Calculated properties

Calculations on GaAs (Fm-3m) (cell parameters taken from InAs) with PBE yield a mean distance to the nearest neighbour of 2.873 Å and a mean distance from the Ga site to its 6 nearest neighbours of 2.873 Å.

Calculations on NiCuAl (I4mm) (+2% biaxial strain in the (100) plane, other dimensions held) with PBEsol yield a mean distance to the nearest neighbour of 2.481 Å, a shortest distance from Cu to its first shell of neighbours of 2.528 Å and a longest distance from Cu to its first shell of neighbours of 2.967 Å.